crystal	system	functional	mean wurtzite internal parameter u
wurtzite GaN with Ca on 16.7% of the cation sites and Nb on 8.33% of the cation sites	stress-free, one quasi-random Ga36Ca8Nb4N48 cell	r²SCAN+rVV10	0.3815